{"compound": "elementary step CH3CH* + * → CH2CH* + H* on Mo5Si3(110) with Si termination", "method": "r2SCAN+rVV10//rev-vdW-DF2", "remark": "the same calculation in rev-vdW-DF2 missed its lab check", "E_TS − E_IS, with the adsorbed reactant as initial state [eV]": 0.93}
{"compound": "isolated slab with 6 metal-atom layers built from bulk ferroelectric Pca21 Hf0.5Zr0.5O2 in the (100) orientation", "system": "polar axis c, Hf and Zr in alternate planes, 1×2 cell, bare, doped with 2 N for O and 1 O vacancy per 51 Å² cell, dopants in the second cation layer at the face with the lower vacuum level before doping", "method": "r2SCAN on r2SCAN+rVV10 geometries", "remark": "not checked against measurements", "reaction energy for N doping by NH3 with H2O given off [eV per N]": 3.095, "ΔE_vac(doped) − ΔE_vac(undoped), both taken as the originally higher-E_vac face minus the originally lower one [eV]": -0.20}
{"compound": "elementary step RuCl2(CO)2* → RuCl2(CO)* + CO* on Ru(0001) at an O precoverage of 9.8 nm⁻²", "system": "cell cross-section 1.02 nm^2", "method": "RPBE//rev-vdW-DF2", "remark": "this method puts whole depositions too far uphill; the layer rearranges into a higher form than its reference, and a lower one may exist", "ΔE of reaction with adsorbates at infinite separation [eV]": 0.00}
{"compound": "atomic H adsorbed on fluorinated anatase TiO2(001), with 4.7 terminal F per nm²", "system": "coverage 0.78 per nm²", "method": "HSE06-D3//r2SCAN+rVV10", "remark": "not checked against measurements; the program warned about an electronic state; a self-trapped state could be lower; the gap nearly closes, so it's sensitive to the cell and method; distant slab atoms move, so it may depend on the cell's size; the real surface's reconstruction is left out", "energy of adsorption, negative when adsorption is favorable [eV]": -1.69, "E_ad referenced to 0.5 H2 [eV]": 0.58}
{"compound": "the aqueous equilibrium [Ga(H2O)6]³⁺ + C2H3O2⁻ ⇌ [Ga(C2H3O2)(H2O)5]²⁺ + H2O", "system": "ligand, in any protonation state: acetate", "method": "ωB97M-V/SMD//B3LYP-D4 with no outer waters", "remark": "this method missed its lab check; the method's mean absolute error on like measurements is 8.1 log units", "log10 of the association constant at 25 °C": 14.3, "standard Gibbs free energy of reaction at 25 °C [kJ mol⁻¹]": -81.8}
{"compound": "Si(100)-(2×1), with one NH2 and one H on each dimer, and every NH2 on the same side of the row", "system": "surface Si atom (bonded to 3 Si, and to Cl of the adsorbate; 1.7 Å below the adsorbate-free surface's top heavy atom) beside reacted SiH2Cl2 (split into ClH4NSi (with NH2 from the slab, with no bond to the surface) and Cl (on Si)), coverage 0.85 per nm²", "method": "r2SCAN ΔSCF on r2SCAN+rVV10 geometries", "remark": "its lab check passed, but had no case like this; other products may be lower", "Si 2p3/2 binding energy (referenced to the vacuum level of the adsorbate-free surface, calibrated to one measured line) [eV]": 104.32, "Si 2p3/2 binding energy shift relative to the substrate peak [eV]": 1.07, "initial-state part of BE(Si 2p3/2) − BE(substrate Si 2p3/2) [eV]": 0.86, "final-state contribution to the Si 2p3/2 core-level shift relative to the substrate peak [eV]": 0.21}
{"compound": "monoclinic ZrO2", "system": "interstitial nitrogen atom, charge -2, spin 1/2, about C1 symmetry, nucleus: O with 4 Zr at 2.14 to 2.28 Å, 2.89 Å from the atom with the most spin", "method": "PBEsol on HSE06 geometries", "remark": "this charge is never the stable one", "isotropic ¹⁷O HFCC [MHz]": -3.71, "b(¹⁷O) in A∥ = a + 2b [MHz]": -1.67, "electric quadrupole interaction constant eQV_zz/h of O-17 [MHz]": -0.73, "spin density integrated over the atom's Voronoi cell [electrons]": 0.009}
{"compound": "ZrO2:Ti (Pca2₁, Ti on 6.25% of cation sites)", "system": "(001) layer, 0% biaxial strain, one quasi-random Zr30Ti2O64 structure, lowest polarization-inversion path found with no constraint on the path, 32 formula units", "method": "LDA", "remark": "not checked against measurements", "energy barrier to polarisation reversal, ΔE_b [meV per formula unit]": 30.5}
{"compound": "AlF overlayer on Ir(211)", "system": "cell cross-section 1.09 nm^2", "method": "optB88-vdW//rev-vdW-DF2", "remark": "not checked against measurements", "average adsorption energy per adsorbate at a coverage of 0.9 nm⁻² (negative if bound) [eV]": -3.96, "average adsorption energy per adsorbate at a coverage of 5.5 nm⁻² (negative if bound) [eV]": -4.08, "average adsorption energy per adsorbate at a coverage of 6.4 nm⁻² (negative if bound) [eV]": -3.97, "average adsorption energy per adsorbate at a coverage of 11.0 nm⁻² (negative if bound) [eV]": -3.76, "average adsorption energy per adsorbate at a coverage of 11.9 nm⁻² (negative if bound) [eV]": -3.64, "average adsorption energy per adsorbate at a coverage of 12.8 nm⁻² (negative if bound) [eV]": -3.53}
{"compound": "amorphous In-Ga-Zn oxide (In:Ga:Zn = 5:1:6)", "system": "O atom (bonded to 2 In and 2 Zn; 2.70 Å from the defect) at an O vacancy holding one H (charge +1; as H on metal; the missing O was bonded to 2 In and 2 Zn; nearest metals Zn at 1.9 Å, In at 2.0 Å, In at 2.2 Å, Zn at 2.4 Å and Zn at 3.0 Å)", "method": "HSE06 on r2SCAN geometries", "remark": "such values missed their lab check; a learned potential made the glass; the sign means little, as η is near 1", "oxygen-17 quadrupolar coupling C_Q [MHz]": 2.01}
{"compound": "solid Al(C7H13N2)(Me)2 (C7H13N2 has SMILES CN=C(C)C=C(C)[N-]C)", "system": "molecular crystal, space group Pmmn, 2 formula units per primitive cell", "method": "r2SCAN-D4//rev-vdW-DF2", "remark": "the same calculation in rev-vdW-DF2 missed its lab check on differences between like compounds; melting and decomposition are ignored; this method overstates metal-organics' vapor pressures, on average over tenfold", "log10 of the vapor pressure in Pa at 25 °C": -0.2, "log10 of the vapor pressure in Pa at 50 °C": 1.1, "log10 of the vapor pressure in Pa at 100 °C": 3.1, "log10 of the vapor pressure in Pa at 150 °C": 4.6, "sublimation temperature at 1 Torr vapor pressure [K]": 348}
{"compound": "amorphous Ru46W28N26 with one Ru atom replaced by Rh", "system": "averaged over sites", "method": "r2SCAN", "remark": "not checked against measurements; a learned potential made the glass; only 2 sites gave a value; sites were chosen for an easy hop of the host's atom", "binding energy with an adjacent ruthenium vacancy, positive when binding is favorable [eV]": 0.10}
{"compound": "complex formation equilibrium [In(H2O)6]³⁺ + C2H2O2S²⁻ ⇄ [In(C2H2O2S)(H2O)4]⁺ + 2 H2O in aqueous medium", "system": "ligand, in any protonation state: thioglycolate", "method": "ωB97M-V/SMD//B3LYP-D4 with 12 explicit outer waters", "remark": "this method missed its lab check; the method's mean absolute error on like measurements is 1.8 log units", "log10 of the association constant at 25 °C": 16.6, "standard Gibbs free energy of reaction at 25 °C [kJ mol⁻¹]": -94.7}
{"compound": "gas-phase reaction AlH2(CH3) → AlH(CH2) + H2", "method": "r2SCAN+rVV10//PBE0-D3(BJ)", "remark": "the same calculation in ωB97M-V missed its lab check on main-group barriers; the saddle lies below the separated products", "activation enthalpy ΔH‡ at 298 K, one step [kJ mol⁻¹]": 270.5}
{"compound": "beta-Si3N4 (0001) surface, 6.0 NH2/nm² + 6.0 NH/nm²", "system": "reaction N-SiH3* + NH3 → N-SiH2(NH2)* + H2 (co-reactant's ligand exchange; following N-H* + SiH3(NiPr2) → N-SiH3* + HNiPr2; the grafted Si is bonded to one NH of the surface), periodic surface cell, 1.50 nm²", "method": "transition-state theory on ωB97M-V//r2SCAN+rVV10 with a CCSD(T) cluster correction", "remark": "r2SCAN+rVV10 missed its lab check on barriers", "log10 of the rate in s⁻¹ per unoccupied site for gas-phase reactant at 1 Torr crossing the barrier at 100 °C": -16.9, "log10 of the rate in s⁻¹ per unoccupied site for gas-phase reactant at 1 Torr crossing the barrier at 200 °C": -13.3, "log10 of the rate in s⁻¹ per unoccupied site for gas-phase reactant at 1 Torr crossing the barrier at 300 °C": -10.9, "log10 of the rate in s⁻¹ per unoccupied site for gas-phase reactant at 1 Torr crossing the barrier at 400 °C": -9.2, "log₁₀ of the first-order rate constant for reaction from the adsorbed state, in s⁻¹, at 100 °C": -10.5, "log₁₀ of the first-order rate constant for reaction from the adsorbed state, in s⁻¹, at 200 °C": -6.3}
{"compound": "Ruddlesden-Popper Ca2ZrO4", "system": "(001) film at 0% biaxial strain, space group Pbca", "method": "LDA", "remark": "not checked against measurements", "energy of the strained cell relative to the stress-free cell [meV per formula unit]": 13.1, "average biaxial stress (+ tensile, − compressive) [GPa]": 0.0}
{"compound": "In-Ga-O in the amorphous phase (In:Ga at. ratio 3:1)", "system": "Ga atom (neighbours O at 1.79, 1.82 and 1.83 Å; H at 1.67 Å; nearest metal Ga at 3.06 Å; 1.67 Å from the defect) at an O vacancy holding one H (charge -1; as H on metal; the missing O was bonded to 2 In and 2 Ga; nearest metals Ga at 2.0 Å, In at 2.2 Å, In at 2.4 Å, Ga at 2.5 Å and Ga at 3.3 Å)", "method": "r2SCAN ΔSCF", "remark": "not checked against measurements; a learned potential made the glass; it may ionize in a larger cell; metals trap two of the electrons, and in HSE06 such forms are almost never as stable as charge +1; includes a lasting rearrangement of the glass; without the cell's charged background, about 0.2 eV higher per unit of positive charge", "ΔBE(Ga 2p) relative to the Ga mean in the defect-free film [eV]": -0.11}
{"compound": "polar o-phase HfO2 with Ce replacing 12.5% of the cations plane by plane, in adjacent cation planes normal to its a axis", "system": "fully relaxed Hf28Ce4O64 supercell", "method": "HSE06 on r2SCAN+rVV10 geometries", "remark": "not checked against measurements", "theoretical bandgap (counting any defect levels) [eV]": 3.87}
{"compound": "bare TiN (100) substrate", "system": "O atom (bonded to H and O; donating an H bond to N) of intact adsorbed H2O2, adsorbed at an areal density of 0.86/nm²", "method": "r2SCAN ΔSCF on r2SCAN+rVV10 geometries", "remark": "its lab check passed, but had no case like this; at best metastable, as a reacted form is lower", "binding energy of the O 1s photoemission line (zero at the Fermi level, calibrated using one measured line) [eV]": 532.25}
{"compound": "In-Zn-O in the amorphous phase (In:Zn at. ratio 1:3)", "system": "Zn atom (bonded to 4 O and 1 H; to 5 O without the defect; 1.92 Å from the defect) at interstitial H (charge -1; as H on metal; nearest metals Zn at 1.6 Å, Zn at 1.9 Å, In at 2.7 Å, Zn at 2.9 Å and Zn at 2.9 Å)", "method": "HSE06 on r2SCAN geometries", "remark": "such values missed their lab check; a learned potential made the glass; usually not the lowest form at this charge; includes a lasting rearrangement of the glass", "⁶⁷Zn quadrupolar coupling constant C_Q [MHz]": 17.9}
{"compound": "Cu(111)-adsorbed SiH3OCH(CH2N(CH3)2)(CH3)", "method": "RPBE//rev-vdW-DF2", "remark": "the same calculation in rev-vdW-DF2 missed its lab check; some starts fell apart, so it may be short-lived", "E_ad (negative = bound) [eV]": 0.32, "formation energy with respect to gaseous CH4, NH3, H2O, SiH4 and H2 [eV]": 5.57}
{"compound": "sinoite (Si2N2O)", "system": "substitutional fluorine impurity at the oxygen site, charge state +1, Cs symmetry", "method": "RPBE at r2SCAN's lattice", "mean F–Si distance (defect F to 2 Si neighbours) [Å]": 1.806}
{"compound": "monoclinic HfO2", "space_group": "P2_1/c", "system": "interstitial ruthenium atom, charge -1, spin 1/2, about C1 symmetry, nucleus: O with 4 Hf at 2.18 to 2.32 Å and 1 Ru at 2.28 Å, 2.28 Å from the atom with the most spin", "method": "HSE06", "remark": "this charge is never the stable one", "p-projected spin magnetization within the atom's PAW sphere [electrons]": 0.055}
{"compound": "CNH2* dissociation into NH2* and C* on the Al-terminated Al3Ti(110) surface", "method": "harmonic transition-state theory on r2SCAN+rVV10//rev-vdW-DF2", "remark": "the same calculation in rev-vdW-DF2 missed its lab check on barriers", "log10 k_fwd (s⁻¹) at 200 °C": 3.3, "log10 k_fwd (s⁻¹) at 300 °C": 5.1, "log10 k_fwd (s⁻¹) at 400 °C": 6.4}
{"compound": "hydroxylated α-Al2O3(0001) slab bearing 15.3 bridging OH per square nanometer of surface", "system": "band of the bend of OH bonded to two Al (the 3rd highest in wavenumber of 3 such; one mode per cell) at the reacting site before the step O-H* + MoOCl4 → O-MoOCl3* + HCl, supercell cross-section 1.4 nm²", "method": "PBEsol", "remark": "such values missed their lab check in r2SCAN+rVV10; less sure, as it couples to atoms that were held", "harmonic frequency [cm⁻¹]": 729}
{"compound": "substitutional C at a top-layer Ni site of the Ni-terminated δ-Ni2Si(100) surface", "system": "lattice parameters b < a < c, C moves off the lattice site on relaxation", "method": "rev-vdW-DF2", "remark": "this method missed its lab check on pure metals", "segregation energy relative to the equivalent site 4.4 Å below the surface (negative if this site is favored) [eV]": -1.65}
{"compound": "GaAs", "system": "vacancy–vacancy complex (Vac(As)–Vac(Ga)), charge +1, spin 1/2, about Cs symmetry, nucleus: As with 3 Ga at 2.41 to 2.44 Å, 3.63 Å from the atom with the most spin, mean of 2 alike", "method": "HSE06", "remark": "sensitive to the k-mesh; the isotropic part lacks core polarization; in a test radical the isotropic part was over 25% off the all-electron value", "⁷⁵As A-tensor principal value closest to zero [MHz]": 113, "⁷⁵As A-tensor principal value (second largest in magnitude) [MHz]": 115, "⁷⁵As hyperfine principal component A_zz (largest in magnitude) [MHz]": 166}
{"compound": "thermal ALD process for Mo3Si with MoO2Cl2 as the first precursor and Si2H6 as the second reactant on Si-terminated Mo3Si(110)", "system": "doses: 10 Pa for 2 s then 100 Pa for 10 s, with 5 s purges", "method": "a mean-field microkinetic model on rev-vdW-DF2 (worse than guessing on published processes)", "remark": "this model missed its lab check; some by-products' volatility is assumed; saturation is unsure, as dense layers rebuild the surface; no growth of Mo3Si, with solid SiO2 favoured; that may be false, as this functional puts deposition too far uphill; not yet steady", "net Mo loading per cycle at T = 100 °C [atoms/nm²]": 0.015, "net Si loading per cycle at T = 100 °C [atoms/nm²]": 0.029}
{"compound": "bare W(110) versus amorphous Si3N4 with 4.3 NH2 and 4.3 NH per nm²", "system": "initial uptake of tetrakis(dimethylamido)hafnium after the inhibitor benzaldehyde (100 Pa; a full layer wherever it stays), precursor partial pressure 10 Pa", "method": "transition-state theory on r2SCAN+rVV10 (no better than guessing on published processes)", "remark": "this method missed its lab check on sticking probabilities; first steps on ideal surfaces, not a film's selectivity; one patch of a glass that a learned potential made; the slab has a lower form; this approach missed its lab check on selectivity; uptake on W(110) may be too high", "log10 of the uptake rate ratio of W(110) to Si3N4 at 150 °C": -3.6, "log10 of the uptake rate ratio of W(110) to Si3N4 at 250 °C": -3.3, "log10 of the uptake rate ratio of W(110) to Si3N4 at 350 °C": -2.9}
{"compound": "gas-phase DEA reaction HfHCl + e⁻ → HfH⁻ + Cl", "method": "B2GP-PLYP-D3(BJ)//ωB97X-D3(BJ)", "remark": "not checked against measurements", "0 K thermochemical limit for the reaction [eV]": 4.98}
{"compound": "OH-terminated amorphous SiO2 (4.1 OH nm⁻²)", "system": "RuO4 adsorbed on a full inhibitor layer of trimethoxy(phenyl)silane (bound by SiPh(OMe)3 + H* → SiC8H11O2* + CH4O; 2.1 per nm²), less one molecule per cell,, simulation cell cross-section 1.45 nm²", "method": "rev-vdW-DF2//r2SCAN+rVV10", "remark": "not checked against measurements; one patch of a glass that a learned potential made; the reference layer relaxed to a lower form; the slab has a lower form", "adsorption energy of the intact molecule, negative when bound [eV]": -0.47}
{"compound": "gaseous LuH3", "system": "name: lutetium trihydride", "method": "ωB97X-D3(BJ)", "charge on the Lu atom from Hirshfeld population analysis (HPA) [e]": 0.78, "partial charge per H atom (Hirshfeld) [e]": -0.26}